1. dried amorphous SiO2 with 1.4 × 10¹⁴ free OH/cm² and strained, exposed surface Si, reaction SnCl4 → SnCl3* + Cl*, supercell area of 1.45 nm²: HSE06-D3(BJ)//r²SCAN+rVV10 (remark: r2SCAN+rVV10 missed its lab check on barriers; an unconfirmed saddle; one patch of a glass that a learned potential made; the slab has a lower form) activation barrier from the adsorbed state 0.59 eV, energy of the transition state with respect to the separated reactants -0.38 eV
2. Si(100)-(2×1) with one OH and one H on each dimer, all OH on the same side of the dimer row, etch step (*Si)2(*SiH)Si(OH) + HF(g) + HF(g) → (*Si)(*SiH)SiF(OH) + *SiH + HF(g) (HF breaking the Si-Si back bond, with a second HF as the proton's relay), cell area 1.18 nm²: ωB97M-V//r²SCAN+rVV10 with a CCSD(T) cluster correction (remark: r2SCAN+rVV10 missed its lab check on barriers) activation energy from the adsorbed state 1.91 eV, ETS − E_separated reactants 0.64 eV, reverse barrier from the adsorbed products 1.79 eV